{"formula": "HfO2 in the polar orthorhombic phase (space group Pca2_1, No. 29) with uncompensated V_O on 3.12% of O sites", "case": "epitaxial (001) film, -2% in-plane biaxial strain, Hf32O62 supercell, single domain, 1 = long axis, 3 = direction of P with fluorite as reference", "xc": "LDA", "remark": "not checked against measurements", "elastic constant C44 [GPa]": 98, "elastic constant C55 [GPa]": 110, "elastic constant C66 [GPa]": 159}
{"formula": "clean tungsten (110) surface", "case": "reaction [C5H7O2]* + Mo(C6H6)2 → [C5H7O2]Mo(C6H6)* + C6H6 at a full inhibitor layer of acetylacetone (enol) (bound by Hacac → C5H7O2* + ½ H2; 2.7 per nm²), surface cell area 1.48 nm²", "xc": "optB88-vdW//r2SCAN+rVV10", "remark": "not checked against measurements; a spectator ligand has slipped on or left its metal; a structure isn't fully relaxed", "reaction energy between isolated reactants and isolated products [eV]": -0.12}